formula & space group & method & net magnetic moment μ [μB/atom] \\
\hline
Li2NbOsO6 & R-3 & DFT (PBEsol) & 0.18 \\